Relaxed structures from a DFT study of an adatom of Al on the Se face on free-standing monolayer WSSe (Janus 2H)

They can include metastable forms and reference structures, such as a clean host or a free molecule. Learned potentials proposed many of the starting structures, and made any amorphous part.

A slab (AlS36Se36W36, charge -1, net moment 2 μB), relaxed in HSE06:
109
Lattice="19.3317 0 0 -9.6658 16.7417 0 0 0 19" pbc="T T F"
Al 18.607 0.408 6.752
Se -0.018 1.843 8.972
Se 3.226 1.863 9.002
Se 6.445 1.86 9.012
Se 9.667 1.861 9.011
Se 12.888 1.863 9.01
Se 16.113 1.858 8.972
Se -1.612 4.644 9.01
Se 1.614 4.643 9.011
Se 4.834 4.649 9.014
Se 14.497 4.649 9.01
Se 8.056 4.652 9.013
Se 11.277 4.651 9.012
Se -3.22 7.438 9.01
Se 0.002 7.435 9.01
Se 3.224 7.439 9.012
Se 6.446 7.44 9.011
Se 9.665 7.44 9.013
Se 12.888 7.44 9.011
Se -4.832 10.23 9.01
Se -1.609 10.231 9.008
Se 1.614 10.23 9.009
Se 4.836 10.231 9.012
Se 8.057 10.231 9.014
Se 11.278 10.23 9.012
Se -6.446 13.024 9.012
Se -3.218 13.019 9.005
Se 0.002 13.02 9.008
Se 3.228 13.023 9.011
Se 6.452 13.023 9.011
Se 9.665 13.017 9.002
Se -8.057 15.813 8.985
Se -4.836 15.813 9.012
Se -1.61 15.812 9.01
Se 1.614 15.812 9.01
Se 4.838 15.817 9.01
Se 8.06 15.836 8.972
W 3.212 0.004 10.703
W 6.446 -0.001 10.703
W 9.668 0 10.703
W 12.89 0.001 10.702
W 16.1 0.04 10.703
W 1.627 2.789 10.712
W 4.834 2.787 10.706
W 8.057 2.79 10.706
W 11.275 2.792 10.705
W 14.508 2.785 10.704
W 17.682 2.779 10.703
W -3.221 5.579 10.702
W 0.003 5.573 10.703
W 3.222 5.58 10.705
W 6.445 5.582 10.706
W 9.667 5.58 10.707
W 12.885 5.582 10.705
W -4.831 8.37 10.703
W -1.608 8.37 10.702
W 1.611 8.371 10.703
W 4.837 8.369 10.705
W 8.054 8.369 10.706
W 11.279 8.37 10.706
W -6.442 11.16 10.703
W -3.219 11.162 10.701
W 0.003 11.16 10.702
W 3.222 11.162 10.703
W 6.444 11.162 10.705
W 9.67 11.162 10.706
W -4.824 13.947 10.702
W -1.61 13.949 10.701
W 1.613 13.949 10.702
W 8.064 13.938 10.712
W 4.841 13.953 10.703
W 11.268 13.958 10.702
W -9.636 16.726 10.705
S -0.008 1.861 12.216
S 3.225 1.857 12.234
S 6.446 1.858 12.231
S 9.667 1.858 12.231
S 12.89 1.861 12.227
S 16.102 1.865 12.248
S -1.613 4.645 12.226
S 1.614 4.646 12.232
S 4.833 4.649 12.23
S 8.056 4.65 12.232
S 14.499 4.649 12.227
S 11.278 4.65 12.232
S -3.219 7.439 12.228
S 0 7.436 12.227
S 3.222 7.441 12.229
S 6.445 7.441 12.234
S 9.667 7.441 12.232
S 12.89 7.441 12.231
S -4.83 10.231 12.228
S -1.609 10.23 12.227
S 1.612 10.231 12.229
S 4.833 10.231 12.229
S 8.056 10.232 12.23
S 11.28 10.231 12.231
S -6.444 13.024 12.223
S -3.217 13.019 12.23
S 0.002 13.02 12.227
S 3.226 13.024 12.227
S 6.449 13.021 12.232
S 9.67 13.021 12.234
S -8.045 15.806 12.242
S -4.835 15.811 12.223
S -1.609 15.809 12.228
S 1.614 15.81 12.228
S 4.837 15.816 12.227
S 8.051 15.819 12.215

A slab (AlS36Se36W36, charge -1), relaxed in HSE06:
109
Lattice="19.3317 0 0 -9.6658 16.7417 0 0 0 19" pbc="T T F"
Al 9.666 15.914 6.781
Se 9.666 13.039 8.826
Se 0 1.866 8.876
Se 3.222 1.857 8.908
Se 6.449 1.863 8.918
Se 9.666 1.863 8.92
Se 12.883 1.863 8.918
Se 16.11 1.857 8.908
Se -1.612 4.653 8.911
Se 1.612 4.653 8.911
Se 4.834 4.651 8.919
Se 8.057 4.655 8.921
Se 11.275 4.655 8.921
Se 14.498 4.651 8.919
Se -3.224 7.442 8.922
Se 0 7.441 8.918
Se 3.224 7.442 8.922
Se 6.447 7.444 8.924
Se 9.666 7.445 8.922
Se 12.885 7.444 8.924
Se -4.838 10.236 8.923
Se -1.612 10.232 8.922
Se 1.612 10.232 8.922
Se 4.838 10.236 8.923
Se 8.057 10.239 8.923
Se 11.275 10.239 8.923
Se -6.472 13.029 8.939
Se -3.228 13.021 8.922
Se 0 13.021 8.919
Se 3.228 13.021 8.922
Se 6.472 13.029 8.939
Se -8.046 15.802 8.863
Se -4.819 15.815 8.909
Se -1.607 15.813 8.919
Se 1.608 15.813 8.919
Se 4.819 15.815 8.909
Se 8.047 15.802 8.863
W 0 0.026 10.572
W 3.244 0.001 10.606
W 6.447 0.002 10.611
W 9.666 0.002 10.613
W 12.885 0.002 10.611
W 16.088 0.001 10.606
W -1.599 2.782 10.6
W 1.599 2.782 10.6
W 4.83 2.79 10.61
W 8.057 2.793 10.613
W 11.275 2.793 10.613
W 14.502 2.79 10.61
W 0 5.579 10.608
W 3.223 5.579 10.611
W 6.444 5.581 10.614
W 9.666 5.584 10.615
W 12.888 5.581 10.614
W 16.109 5.579 10.611
W -4.834 8.375 10.616
W -1.609 8.37 10.614
W 1.609 8.37 10.614
W 4.834 8.375 10.616
W 8.059 8.372 10.617
W 11.273 8.372 10.617
W -3.224 11.159 10.616
W 0 11.163 10.614
W 3.224 11.159 10.616
W 6.446 11.16 10.619
W 9.666 11.198 10.613
W 12.886 11.16 10.619
W -1.611 13.95 10.612
W 1.611 13.95 10.612
W 8.153 13.903 10.622
W 11.179 13.903 10.622
W -4.829 13.974 10.614
W 4.829 13.974 10.614
S 0 1.848 12.136
S 3.214 1.853 12.13
S 6.443 1.863 12.137
S 9.666 1.862 12.14
S 12.889 1.863 12.137
S 16.118 1.853 12.13
S -1.61 4.642 12.131
S 1.61 4.642 12.131
S 4.831 4.649 12.138
S 14.501 4.649 12.138
S 8.055 4.653 12.14
S 11.277 4.653 12.14
S -3.221 7.439 12.138
S 0 7.436 12.139
S 3.221 7.439 12.138
S 6.445 7.442 12.141
S 9.666 7.442 12.144
S 12.887 7.442 12.141
S -4.834 10.235 12.145
S -1.61 10.231 12.14
S 1.61 10.231 12.14
S 4.834 10.235 12.145
S 8.061 10.237 12.138
S 11.271 10.237 12.138
S -6.461 13.034 12.127
S -3.226 13.025 12.138
S 0 13.022 12.14
S 3.226 13.025 12.138
S 6.462 13.034 12.127
S -8.065 15.806 12.1
S -4.829 15.822 12.14
S -1.61 15.812 12.138
S 1.611 15.812 12.138
S 4.829 15.822 12.14
S 8.065 15.806 12.1
S 9.666 12.994 12.219

A slab (AlS36Se36W36, charge +1), relaxed in rev-vdW-DF2:
109
Lattice="19.4273 0 0 -9.7137 16.8245 0 0 0 19" pbc="T T F"
Al 8.096 14.019 6.847
Se 0.009 1.885 8.882
Se 3.246 1.878 8.887
Se 6.478 1.871 8.892
Se 9.711 1.871 8.893
Se 12.943 1.877 8.888
Se 16.179 1.884 8.882
Se -1.62 4.676 8.893
Se 1.62 4.678 8.892
Se 4.857 4.672 8.892
Se 8.094 4.669 8.892
Se 11.331 4.672 8.892
Se 14.568 4.677 8.892
Se -3.237 7.477 8.895
Se -0.002 7.477 8.895
Se 3.233 7.473 8.891
Se 6.472 7.464 8.885
Se 9.716 7.464 8.885
Se 12.955 7.472 8.89
Se -4.854 10.279 8.89
Se -1.619 10.28 8.894
Se 1.615 10.28 8.891
Se 4.847 10.265 8.88
Se 8.094 10.253 8.861
Se 11.341 10.265 8.878
Se -6.458 13.086 8.878
Se -3.232 13.085 8.89
Se -0.006 13.085 8.891
Se 3.219 13.087 8.881
Se 6.43 13.059 8.856
Se 9.758 13.059 8.855
Se -8.071 15.904 8.863
Se -4.845 15.894 8.885
Se -1.619 15.891 8.892
Se 1.607 15.893 8.887
Se 4.832 15.903 8.865
Se 8.094 15.941 8.857
W 8.095 14.019 10.542
W 0.019 -0.001 10.585
W 3.244 0.004 10.596
W 6.477 0.002 10.608
W 9.711 0.002 10.609
W 12.945 0.003 10.598
W 16.17 -0.001 10.586
W 1.624 2.805 10.604
W 4.86 2.805 10.608
W 8.094 2.803 10.61
W 11.329 2.804 10.609
W 14.565 2.805 10.604
W 17.808 2.797 10.6
W 0 5.606 10.61
W 3.239 5.607 10.609
W 6.476 5.604 10.608
W 9.712 5.604 10.607
W 12.949 5.607 10.609
W 16.188 5.606 10.61
W -1.619 8.412 10.611
W 1.62 8.412 10.609
W 4.858 8.407 10.602
W 8.094 8.404 10.595
W 11.331 8.406 10.601
W 14.568 8.412 10.608
W -3.239 11.218 10.608
W 0 11.218 10.609
W 3.243 11.219 10.598
W 6.485 11.198 10.583
W 9.704 11.198 10.582
W 12.946 11.219 10.596
W -8.085 14.037 10.583
W -4.854 14.024 10.601
W -1.62 14.023 10.609
W 1.615 14.024 10.603
W 4.847 14.036 10.585
S 0.003 1.858 12.138
S 3.24 1.867 12.146
S 12.949 1.867 12.147
S 16.186 1.858 12.139
S -1.62 4.664 12.147
S 3.241 7.478 12.15
S 6.478 7.477 12.145
S 9.711 7.477 12.145
S 12.948 7.478 12.149
S -4.865 10.286 12.144
S 1.626 10.286 12.146
S 4.867 10.284 12.136
S 8.095 10.279 12.134
S 11.322 10.283 12.135
S -6.484 13.093 12.135
S -3.241 13.088 12.149
S 0.001 13.088 12.15
S 3.245 13.093 12.137
S 6.489 13.092 12.1
S 9.701 13.092 12.098
S -8.093 15.889 12.135
S -4.858 15.892 12.145
S 1.619 15.892 12.147
S 4.856 15.889 12.136
S 8.095 15.873 12.101
S 6.476 1.869 12.152
S 9.712 1.869 12.153
S 1.62 4.671 12.151
S 4.858 4.673 12.152
S 8.094 4.672 12.152
S 11.33 4.673 12.152
S 14.568 4.67 12.151
S -3.24 7.477 12.151
S 0.001 7.477 12.152
S -1.62 10.284 12.151
S -1.62 15.891 12.152

A slab (AlS36Se36W36, net moment 1 μB), relaxed in rev-vdW-DF2:
109
Lattice="19.4273 0 0 -9.7137 16.8245 0 0 0 19" pbc="T T F"
Al 19.006 0.245 6.795
Se 0 1.904 8.907
Se 3.247 1.875 8.924
Se 6.479 1.873 8.934
Se 9.713 1.872 8.938
Se 12.946 1.872 8.932
Se 16.181 1.874 8.894
Se -1.627 4.676 8.933
Se 1.628 4.684 8.931
Se 4.861 4.68 8.937
Se 8.096 4.676 8.938
Se 11.33 4.675 8.937
Se 14.566 4.677 8.932
Se -3.24 7.48 8.936
Se -0.001 7.477 8.939
Se 3.24 7.481 8.938
Se 6.476 7.478 8.939
Se 9.712 7.476 8.938
Se 12.949 7.477 8.938
Se -4.858 10.281 8.936
Se -1.619 10.283 8.937
Se 1.618 10.282 8.938
Se 4.855 10.278 8.938
Se 8.091 10.275 8.937
Se 11.331 10.277 8.935
Se -6.473 13.08 8.924
Se -3.238 13.086 8.932
Se -0.001 13.085 8.937
Se 3.238 13.087 8.939
Se 6.471 13.072 8.931
Se 9.713 13.075 8.924
Se -8.079 15.881 8.894
Se -4.85 15.89 8.924
Se -1.619 15.891 8.936
Se 1.616 15.89 8.936
Se 4.851 15.896 8.933
Se 8.065 15.873 8.907
W 3.231 -0.001 10.636
W 6.474 0.003 10.648
W 12.949 0.003 10.649
W 16.182 0.038 10.641
W 1.635 2.813 10.647
W 4.86 2.806 10.649
W 14.575 2.801 10.644
W 17.772 2.791 10.641
W 0.004 5.6 10.649
W 16.185 5.609 10.649
W 9.714 11.213 10.649
W 12.948 11.216 10.648
W -8.097 14.027 10.636
W -4.86 14.022 10.644
W 4.866 14.021 10.649
W 8.094 14.002 10.647
W -9.702 16.818 10.607
W 9.713 0.001 10.652
W 8.094 2.806 10.653
W 11.331 2.807 10.653
W 3.24 5.611 10.653
W 6.477 5.61 10.655
W 9.713 5.608 10.654
W 12.948 5.608 10.653
W -4.858 8.412 10.652
W -1.622 8.413 10.652
W 1.619 8.414 10.654
W 4.858 8.412 10.655
W 8.094 8.41 10.655
W 11.331 8.412 10.653
W -3.24 11.219 10.651
W -0.001 11.217 10.653
W 3.237 11.216 10.654
W 6.474 11.213 10.653
W -1.622 14.021 10.651
W 1.617 14.023 10.652
S -0.004 1.861 12.157
S 3.236 1.864 12.186
S 6.475 1.869 12.192
S 9.713 1.871 12.194
S 12.954 1.872 12.19
S 16.183 1.873 12.205
S -1.623 4.663 12.185
S 1.623 4.671 12.193
S 4.858 4.673 12.195
S 8.095 4.674 12.196
S 11.332 4.674 12.196
S 14.569 4.67 12.19
S -3.239 7.476 12.194
S -0.002 7.472 12.191
S 3.237 7.478 12.196
S 6.476 7.478 12.198
S 9.714 7.477 12.196
S 12.95 7.477 12.194
S -4.86 10.284 12.191
S -1.621 10.283 12.194
S 1.617 10.283 12.196
S 4.856 10.282 12.196
S 8.095 10.281 12.195
S 11.333 10.282 12.193
S -6.484 13.09 12.183
S -3.244 13.089 12.191
S -0.002 13.087 12.193
S 3.242 13.09 12.191
S 6.48 13.083 12.193
S 9.718 13.09 12.186
S -8.106 15.897 12.176
S -4.865 15.894 12.183
S -1.623 15.891 12.191
S 1.62 15.892 12.194
S 4.863 15.898 12.184
S 8.1 15.898 12.157

A slab (AlS36Se36W36, charge -1), relaxed in rev-vdW-DF2:
109
Lattice="19.4273 0 0 -9.7137 16.8245 0 0 0 19" pbc="T T F"
Al 9.714 16.131 6.778
Se 9.714 13.095 8.826
Se 0 1.877 8.856
Se 3.238 1.869 8.899
Se 6.483 1.869 8.909
Se 9.714 1.87 8.909
Se 12.945 1.869 8.909
Se 16.189 1.869 8.899
Se -1.62 4.677 8.894
Se 1.62 4.677 8.894
Se 4.859 4.672 8.908
Se 8.098 4.675 8.909
Se 11.33 4.675 8.909
Se 14.568 4.672 8.908
Se -3.239 7.477 8.91
Se 0 7.477 8.902
Se 3.239 7.477 8.91
Se 6.479 7.478 8.913
Se 9.714 7.479 8.909
Se 12.948 7.478 8.913
Se -4.86 10.283 8.91
Se -1.618 10.281 8.908
Se 1.618 10.281 8.908
Se 4.86 10.283 8.91
Se 8.096 10.287 8.906
Se 11.331 10.287 8.906
Se -6.494 13.086 8.915
Se -3.243 13.085 8.914
Se 0 13.085 8.907
Se 3.243 13.085 8.913
Se 6.494 13.086 8.915
Se -8.074 15.875 8.863
Se -4.844 15.894 8.902
Se -1.616 15.891 8.909
Se 1.616 15.891 8.909
Se 4.844 15.894 8.902
Se 8.074 15.875 8.863
W 0 0.023 10.579
W 3.258 0.005 10.623
W 6.479 0.001 10.625
W 9.714 0.003 10.626
W 12.948 0.001 10.625
W 16.169 0.004 10.623
W -1.601 2.795 10.61
W 1.601 2.795 10.61
W 4.857 2.805 10.623
W 8.099 2.805 10.626
W 11.328 2.805 10.626
W 14.571 2.805 10.623
W 0 5.607 10.616
W 3.239 5.604 10.621
W 6.476 5.606 10.626
W 9.714 5.61 10.626
W 12.951 5.606 10.626
W 16.188 5.604 10.621
W -4.858 8.414 10.626
W -1.614 8.409 10.622
W 1.614 8.409 10.622
W 4.858 8.414 10.626
W 8.1 8.411 10.627
W 11.327 8.411 10.627
W -3.239 11.212 10.625
W 0 11.217 10.623
W 3.239 11.212 10.625
W 6.478 11.215 10.625
W 9.714 11.249 10.618
W 12.949 11.215 10.625
W -4.859 14.037 10.625
W -1.616 14.018 10.625
W 1.616 14.018 10.625
W 4.859 14.037 10.625
W 8.167 13.979 10.623
W 11.26 13.978 10.623
S -8.106 15.885 12.127
S 8.106 15.885 12.127
S 0 1.853 12.162
S 3.226 1.869 12.158
S 6.477 1.871 12.166
S 9.714 1.869 12.171
S 12.951 1.871 12.166
S 16.201 1.869 12.158
S -1.617 4.664 12.155
S 1.617 4.664 12.155
S 4.854 4.674 12.165
S 8.095 4.675 12.167
S 11.332 4.675 12.167
S 14.573 4.674 12.165
S -3.235 7.474 12.162
S 0 7.471 12.165
S 3.235 7.474 12.162
S 6.478 7.478 12.166
S 9.714 7.478 12.17
S 12.95 7.478 12.166
S -4.859 10.285 12.168
S -1.618 10.279 12.165
S 1.618 10.279 12.165
S 4.859 10.285 12.168
S 8.101 10.288 12.161
S 11.326 10.288 12.161
S -6.492 13.093 12.155
S -3.243 13.087 12.163
S 0 13.084 12.168
S 3.243 13.087 12.163
S 6.492 13.093 12.155
S 9.714 13.069 12.222
S -4.854 15.899 12.168
S -1.618 15.889 12.167
S 1.618 15.889 12.167
S 4.854 15.899 12.168
